First-principles data

| Compound | Symmetry | Theory | Result |
|---|---|---|---|
| RuO2 | P42/mnm | isotropic Eliashberg theory in PBEsol | isotropic Eliashberg T_c 21.8 K |
| perovskite BaZrS3 | - | r²SCAN, of the electrons alone, at long wavelengths | refractive index n 2.869; optical birefringence 0.022 |